Cl1 I2 In1 Pb1 (space group Cmcm) by HSE06 => computed direct band gap 2.81 eV, computed fundamental gap including spin–orbit effects 2.06 eV, computed minimum direct band gap with spin-orbit coupling 2.06 eV
Bi1 Ga1 O3 (space group Cm) by HSE06 => computed direct band gap 4.08 eV, computed fundamental gap including spin–orbit effects 3.04 eV, computed minimum direct band gap with spin-orbit coupling 3.75 eV
As1 F1 O1 (space group P2₁) by r2SCAN+rVV10 => computed direct band gap 4.74 eV
Li3BN2 (space group P42/mnm) by HSE06 => computed direct band gap 5.24 eV, computed fundamental gap including spin–orbit effects 4.67 eV
Mn2 S4 Y1 (space group P-1) by HSE06 => computed direct band gap 1.20 eV
Ba1 Fe4 O7 Y1 (space group C2) by HSE06 => computed direct band gap 2.07 eV
Ca1 La2 O6 V1 (space group R-3) by HSE06 => computed direct band gap 2.94 eV
F9 Na3 Ni1 Zn2 (space group P-3m1) by r2SCAN+U => computed direct band gap 4.47 eV